Simulation summary

At the PET-MAD-S 1.6 (machine-learned potential) level, neutral interstitial copper (Cu_{i}) in InGa2B2Sb5 [Cm] (30-site supercell, all Δμ = 0 relative to the elemental phases) (remark: doubtful) shows a formation energy E_f of 1.18 eV.